r²SCAN+rVV10 run on LaGeNbSe5 (#129) finished: ρ = 5.60 g/cm3, energy relative to competing phases = 369 meV per atom, energy of cohesion = 4.42 eV/atom, D(EF) = 0.49 per eV per atom